* Zn on Hf's site near the interface of amorphous HfO2 on amorphous In3GaZn2O8, 1.7 Å into the amorphous HfO2 from interface 2, at a site bonded to 6 O: r2SCAN meta-GGA (remark: one site in one model; shallow levels aren't counted) stable charge with the Fermi level at the VBM of amorphous In3GaZn2O8 1 e, stable charge with the Fermi level at the CBM of amorphous In3GaZn2O8 -2 e